HSE06 predicts that tetragonal ZnBeSi₂P₄ [I4̄, tetragonal] has a computed band gap of 2.0 eV.
HSE06 gives rhombohedral SnAlW₃Nb₃ [R3, rhombohedral] a computed band gap of 0.0 eV.
TASK predicts that orthorhombic Sb₂Se₃ [Pnma, orthorhombic] has a computed band gap of 1.6 eV. In experiments on it, the band gap is 1.2 eV (300 K).
HSE06 predicts that orthorhombic PtZn₂O₄ [Cmmm, orthorhombic] has a computed band gap of 3.1 eV.
HSE06 gives tetragonal K₂RbCsS₂ [P4mm, tetragonal] a computed band gap of 3.2 eV.
HSE06 gives tetragonal AgBa₂PO₆ [I4/m, tetragonal] a computed band gap of 1.4 eV.
HSE06 predicts that Mg2SO [Cmmm] (+1.8% shear strain between [010] and [100]) has a computed band gap of 3.3 eV.
LDA gives tetragonal ZnMgSrSi₂ [I4̄m2, tetragonal] a computed band gap of 0.0 eV.
PBEsol+DMFT predicts that orthorhombic W₃Ta₂Mo [Amm2, orthorhombic] has a computed band gap of 0.0 eV.
PBEsol predicts that orthorhombic Zn₄HgCdS₂Te₄ [C222, orthorhombic] has a computed band gap of 0.5 eV.
TASK predicts that triclinic K₆B₂AsP₃ [P1, triclinic] has a computed band gap of 3.1 eV.
HSE06 predicts that rhombohedral AlScN₂ [R3̄m, rhombohedral] (under an applied pressure of 16 GPa) has a computed band gap of 1.7 eV.